According to DD-PBE0 on HSE06 geometries, the point defect Co(Ti) in rutile (titanium(IV) oxide) (charge 0, spin 1/2, about C1 symmetry, nucleus: Co with 6 O at 1.85 to 1.91 Å, part of the defect and with the most spin) (remark: transition-metal guests' couplings missed their lab check; a lower, rearranged state exists; the orbital term is left out, and may be large) has a ⁵⁹Co isotropic hyperfine parameter a of -115 MHz and a ⁵⁹Co dipolar hyperfine term A_dip (A∥ = A_iso + 2A_dip) of -123 MHz.